reaction Ti(CH3)2Cp2* → Ti(CH3)2(Cp)* + (Cp)* on Al-terminated Al3Ti(110) by optB88-vdW//rev-vdW-DF2 (remark: the same calculation in rev-vdW-DF2 missed its lab check; it probably has a faster way to split; only an estimate, as no saddle converged) -> activation barrier from the adsorbed reactant 1.93 eV, energy of the transition state relative to the gas-phase reactant 1.18 eV